Calculated properties

Crystal & Symmetry & System & Functional & Result & measured \\
\hline
Al3As4In3N2 & P3m1 & - & r2SCAN meta-GGA & density of states within about 0.4 eV of the Fermi level 0.093 states/eV per atom & - \\
TiTa2Al9 & Fmmm & - & EAM (force field) & shear modulus (Hill average) 15.43 GPa; Young's modulus (Hill average) 41.85 GPa & - \\
AlInN3Sc & P3m1 & ε_biax = -1% in the (0001) plane & r2SCANh & calculated band gap 2.79 eV & - \\
wurtzite AlN & P63mc & ε_biax = +2% in the (0001) plane & DFT (PBEsol) & calculated smallest direct gap 3.741 eV & unstrained AlN (wurtzite, P63mc): band gap = 6.1 eV (0 K) \\